First-principles data

r2SCAN run on Nb2RuPtSn2 in I-42d, tetragonal, (001) surface, terminated by Nb2Sn2 over RuPt finished: work function φ = 4.19 eV
r2SCAN run on MnGa12 in Im-3m, cubic, (110) surface, terminated by a half layer of Ga over 4 Ga finished: work function φ = 4.08 eV